compound	system	method	remark	energy relative to AbBcBbA BcCaCcB stacking [meV per unit cell]	interlayer distance between facing atomic planes [Å]	change in electrostatic potential from the bottom vacuum to the top vacuum [mV]	rigid-layer shear mode frequency [1/cm]	layer-breathing mode (LBM) frequency for rigid layers [1/cm]	electron transfer from the bottom layer to the top layer [×10¹² cm⁻²]
parallel bilayer of WSi2N4 on MoSi2N4 in AbBcBbA CaAbAaC stacking	site order bottom to top, uppercase = anion, coherently strained layers	r2SCAN+rVV10	not checked against measurements	-0.04	2.994	-131.1	17.1	31.3	2.63